DFT results

hydroxylated α-Al2O3(1-102), with 4.1 terminal OH and 4.1 bridging OH per nm², surface Al atom (bonded to 6 O; 1.6 Å below the adsorbate-free surface's top heavy atom) beside reacted H2S (split into SH (on Al) and H (on O)), coverage 0.82 per nm² / PBEsol ΔSCF on r²SCAN+rVV10 geometries (remark: its lab check passed, but had no case like this; other products may be lower) / Al 2p3/2 BE shift from the substrate signal: 0.26 eV
adsorbate-free Ru(0001), reaction CoCp2 → Co(C5H5)* + C5H5* (dissociative adsorption), 1.01 nm² simulation cell / RPBE//r²SCAN+rVV10 (remark: not checked against measurements; its electronic state is in doubt) / overall reaction energy, from the separated reactants to the product: -1.64 eV
Si(100)-(2×1), with one Cl on each dimer atom, recoil ejection of SiCl from the surface, kick 50° from the outward normal at a random open azimuth to the group SiCl as a whole, which has 3 Si-Si bonds to the surface and whose Si lies 1.94 Å below the highest atom, 1.18 nm² cell at 0 K / RPBE on r²SCAN geometries (remark: the same calculation in r2SCAN missed its lab check on differences between elements' cohesive energies) / energy required to fully detach neutral SiCl without re-optimisation of either fragment: 5.38 eV
monoclinic ZrO$_{2}$($\bar{1}$11), hydroxylated with 2.3 nm⁻² terminal OH, 2.3 nm⁻² bridging OH and 2.3 nm⁻² H$_{2}$O, reaction O-H* + MgCp2 → O-Mg(C5H5)* + CpH (first ligand exchange), 1.33 nm² simulation cell / HSE06-D3(BJ)//r²SCAN+rVV10 (remark: not checked against measurements) / E(separated products) − E(separated reactants): -1.60 eV / E$_{rxn}$ with the gaseous product still adsorbed, relative to the separated reactants: -1.84 eV / product desorption energy: 0.24 eV
wurtzite GaN (space group P63mc), Ca on Ga's site next to interstitial Li, charge +1, spin 1/2, about Cs symmetry, nucleus: Ca with 5 N at 2.17 to 2.88 Å and 1 Li at 2.47 Å, part of the defect, 2.17 Å from the atom with the most spin / r²SCAN on HSE06 geometries (remark: the isotropic part lacks core polarization) / ⁴³Ca Fermi-contact hyperfine constant: -11.0 MHz / anisotropic ⁴³Ca hyperfine constant b (A∥ = a + 2b): -8.46 MHz
ferroelectric orthorhombic HfO$_{2}$, Si-H pair (Si$_{Hf}$–H$_{i}$), charge 0, spin 1/2, about C1 symmetry, nucleus: O with 1 Si at 1.64 Å and 2 Hf at 2.12 to 2.23 Å, 1.64 Å from the atom with the most spin / r²SCAN on HSE06 geometries (remark: this charge is never the stable one; the electron may be partly the host's own) / electric quadrupole interaction constant eQV_zz/h of O-17: 3.16 MHz / atomic spin population (Voronoi partitioning): 0.030 electrons
bond-switching model of amorphous SiO$_{2}$ at normal density, reaction Si-O + H2 → Si-H + H-O of one molecule with one Si-O bond, scission of a representative 1.6 Å bond, with 4 O around the attacked silicon and 2 Si subtending 147° at the leaving oxygen / r²SCAN+rVV10 (remark: this method missed its lab check on reaction energies; the glass is a bond-switching model) / free energy change of the reaction at 25 °C with every gaseous species at 1 bar: 2.05 eV / free energy change of the reaction at 400 °C with every gaseous species at 1 bar: 2.52 eV / free energy change of the reaction at 900 °C with every gaseous species at 1 bar: 3.15 eV
(111) face of bare iridium, ordered monolayer of the phosphonic acid C11H26NO3P (R-PO(OH)2 → RPO3H* + ½ H2, R = 11-aminoundecyl), 4.49 × 10¹⁴ molecules/cm², 2 per cell / rev-vdW-DF2 (remark: not checked against measurements; a thicker slab probably binds a little more strongly) / ΔE$_{rxn}$ per molecule (vs uncoated surface + gas, negative if favourable): -2.22 eV / ΔE$_{rxn}$ per unit area (vs uncoated surface + gas, negative if exothermic): -10.0 eV/nm²
bare hexagonal La$_{2}$O$_{3}$(0001), ordered monolayer of the thiol C10H5F17S (R-SH → RS* + H*, R = 1H,1H,2H,2H-perfluorodecyl, H* on a surface anion), 2.49 × 10¹⁴ molecules/cm², 1 per cell / rev-vdW-DF2 (remark: this kind of calculation missed its lab check; includes a rearrangement of the surface) / film thickness from the topmost atom of the uncoated substrate to the topmost atom of the monolayer, ignoring hydrogen: 11.7 angstrom
amorphous In-Ga-Zn oxide (In:Ga:Zn = 1:2:1), O atom (bonded to 1 In, 2 Ga and 1 Zn; 3.64 Å from the defect) at an O vacancy holding one H (charge +1; as H on metal; the missing O was bonded to 1 In and 2 Zn; nearest metals Zn at 1.9 Å, In at 1.9 Å, Zn at 1.9 Å, Ga at 3.5 Å and Ga at 3.7 Å) / DFT-r2SCAN (remark: such values missed their lab check; a learned potential made the glass; includes a lasting rearrangement of the glass; the sign means little, as η is near 1) / ¹⁷O C_Q: -2.63 MHz / asymmetry parameter of the nuclear quadrupole interaction: 0.92
Ce-doped cubic SrTiO$_{3}$ (Pm-3m) with 12.5% of the Ti sites substituted (2.1×10²¹ cm⁻³), neutral dopants in a periodic supercell, undoped r2SCAN lattice parameters, without SOC / TASK on r²SCAN geometries (remark: not checked against measurements; forms that distort the whole host were lower) / number of delocalized host-band carriers per dopant atom: 0.00
amorphous Ga-Zn oxide (Ga:Zn = 5:1), O atom (bonded to 3 Ga; 2.84 Å from the defect) at interstitial H (charge +1; as a hydroxyl; nearest metals Ga at 2.4 Å, Ga at 2.5 Å, Ga at 2.9 Å, Ga at 3.1 Å and Zn at 3.3 Å) / DFT-r2SCAN (remark: such values missed their lab check; a learned potential made the glass) / ¹⁷O C_Q: 5.59 MHz / asymmetry parameter of the nuclear quadrupole interaction: 0.25
hexagonal OZn (space group P6$_{3}$mc), nitrogen on the oxygen sublattice at a threading edge dislocation with b = 1/3⟨11-20⟩, Burgers vector 1/3⟨11-20⟩, line along [0001], glide plane (1-100), core structure: 8 ring, one defect per 10.4 Å of line / HSE06 on r²SCAN geometries (remark: the same calculation in r2SCAN missed its lab check in Si) / segregation energy from the bulk (charge state 0) to the dislocation core (charge state -1), Fermi level at mid-gap, sign chosen so that positive means attraction: 0.67 eV / dislocation binding energy of the defect with charge +1, positive if attractive: 1.89 eV / dislocation binding energy of the defect with charge 0, positive if attractive: 0.43 eV / dislocation binding energy of the defect with charge -1, positive if attractive: 0.77 eV
WF$_{6}$ on β-Si$_{3}$N$_{4}$(10$\bar{1}$0) with surface coverages of 4.5 NH$_{2}$/nm² and 4.5 NH/nm², coverage 0.76 × 10¹⁴ cm⁻², molecular state / r²SCAN+rVV10 (remark: a bond of the surface opens) / shortest adsorbate–surface W–N distance: 1.99 angstrom / shortest hydrogen bond donated by surface N-H groups, H···F distance: 1.74 angstrom / maximum adsorption-induced W–F bond length change: 0.145 angstrom
pristine p(2×2)-reconstructed Ge(100) with buckled dimers, O atom (in MoO2; bonded to Mo) of the adsorbed product of the step MoO2Cl* → MoO2* + Cl* (earlier: MoO2Cl2 dissociates at its bond to Cl), 0.78 nm⁻² coverage / r²SCAN ΔSCF on r²SCAN+rVV10 geometries (remark: its lab check passed, but had no case like this; the product may have lower forms; less sure, as electrons probably drifted into a level that the hole pulls down) / E$_{B}$(O 1s) (adsorbate-free surface E$_{vac}$ = 0, calibrated to one experimental line): 534.84 eV
near-interfacial oxygen vacancy in the Si$_{2}$N$_{2}$O/Si(001) system, at a depth of 1.8 Å in amorphous Si$_{2}$N$_{2}$O from interface 2, 2-fold coordinated by Si / DFT-r2SCAN (remark: one site in one model; the defect moves or rebonds away from this site; its rebonding leaves an atom further out short of a bond; the same calculation in HSE06 missed its lab check) / U_eff = E(q+1) + E(q−1) − 2E(q) at q = +1: 1.57 eV
clean C54-TiSi$_{2}$(001), C atom (bonded to F, and to 2 Si and 2 Ti of the surface) of intact adsorbed CF, 0.64 nm⁻² coverage / PBEsol ΔSCF on r²SCAN+rVV10 geometries (remark: its lab check passed, but had no case like this; the thin slab distorts; the surface is metastable, as it has a lower form; at best metastable, as a reacted form is lower) / BE(C 1s) relative to the Fermi edge with single-line experimental calibration: 284.95 eV
hexagonal B$_{2}$Ta (space group P6/mmm), Ta-site Pt / PBEsol on r²SCAN geometries (remark: not checked against measurements) / Pt impurity formation energy, referenced to bulk Pt and bulk Ta: 3.42 eV
uncoated rutile-phase SnO$_{2}$(110), ordered monolayer of the thiol C11H24S (R-SH → RS* + H*, R = undecyl, H* on a surface anion), 4.66 × 10¹⁴ molecules/cm², 2 per cell / optB88-vdW on rev-vdW-DF2 geometries (remark: not checked against measurements; sensitive to the slab's thickness) / ΔE$_{rxn}$ per molecule (vs uncoated surface + gas, negative if favourable): -2.47 eV
EtSH adsorbed on AlN(10-10), with one OH on each top Al and one H on each top N, coverage 1.08 × 10¹⁴ cm⁻², molecular state / rev-vdW-DF2//r²SCAN+rVV10 (remark: not checked against measurements; the surface is metastable, as it has a lower form) / adsorption energy (negative if bound): -0.43 eV
reaction AlH3(N(CH3)3)* → AlH3* + N(CH3)3* on Al-terminated Al3Ta(110) precovered with 7.2 Br per nm², periodic surface cell of 1.4 square nanometres / r²SCAN+rVV10//rev-vdW-DF2 (remark: the same calculation in rev-vdW-DF2 missed its lab check on clean surfaces' barriers; the layer has a lower arrangement that the search missed; the surface itself rearranges; may include a further rebuilding of the surface; the saddle is mainly another motion than the bond's breaking) / apparent activation energy relative to the gas-phase reactant: -0.51 eV
uncoated rutile-phase TiO$_{2}$(110), ordered monolayer of the thiol C11H22S (R-SH → RS* + H*, R = undec-10-enyl, H* on a surface anion) / optB88-vdW on rev-vdW-DF2 geometries (remark: not checked against measurements; sensitive to the slab's thickness; a small difference, which magnifies errors; at one density or more, protons moved, so the layer isn't quite the equation's product) / differential reaction energy per molecule from 2.61 to 3.49 molecules/nm² (negative = favorable): -1.8 eV
*Si$_{3}$H$_{8}$ decomposition to *SiH$_{3}$SiH$_{2}$ + *SiH$_{3}$ over the Si-terminated (111) facet of CoSi$_{2}$ already covered by 5.4 Co adatoms per nm², periodic surface cell of 1.12 square nanometres / harmonic transition-state theory on r²SCAN+rVV10//rev-vdW-DF2 (remark: the same calculation in rev-vdW-DF2 missed its lab check on clean surfaces' barriers; the program warned about an electronic state; the path may rise further; only an estimate, as no saddle converged) / reactive sticking coefficient at 300 °C (log10): 0.0
reaction Rh(acac)(cod)* → Rh(CH3C(O)CHC(CH2)O)(cod)* + H* on Rh(211) precovered with 5.6 Al per nm², 1.78 nm² cell, acac: acetylacetonate, cod: 1,5-cyclooctadiene / rev-vdW-DF2 (remark: this method missed its lab check on clean surfaces' barriers) / apparent activation energy relative to the gas-phase reactant: -2.68 eV